Calculated properties

When the gas-phase reaction Ti(NH2)2Cl2 + NH3 → Ti(NH2)3Cl + HCl is calculated with ωB97X-D3(BJ), the Ti-N distance (new bond in the first product) is 1.87 Å, the Ti-N Mayer bond order (new bond in the first product) is 1.17, the Hirshfeld charge on the Ti in the first product is 0.54 e, the H-Cl distance (new bond in the second product) is 1.28 Å and the H-Cl Mayer bond order (new bond in the second product) is 0.99.
We ran ωB97X-D3(BJ) on the ligand exchange Ti(N(CH3)2)4 + SiH2Cl2 → TiH(N(CH3)2)3 + SiHCl2N(CH3)2 in the gas phase and found that its Ti-N distance (reacting bond in the first reactant) is 1.90 Å, its Ti-N Mayer bond order (reacting bond in the first reactant) is 0.96, its Hirshfeld charge on the Ti in the first reactant is 0.51 e, its Si-H distance (reacting bond in the second reactant) is 1.47 Å, its Si-H Mayer bond order (reacting bond in the second reactant) is 0.94 and its Hirshfeld charge on the Si in the second reactant is 0.35 e.
We ran ωB97X-D3(BJ) on gaseous Ti(NMe2)3(O2CH)⁻ (doublet, anion of: tris(dimethylamido)(formato)titanium) and found that its Ti-N distance (center to ligand) is 1.974 Å, its shortest Ti-O distance (center to ligand) is 2.148 Å, its longest Ti-O distance (center to ligand) is 2.495 Å, its smallest N-Ti-N angle is 101 degrees, its largest N-Ti-N angle is 121 degrees and its smallest N-Ti-O angle is 90 degrees.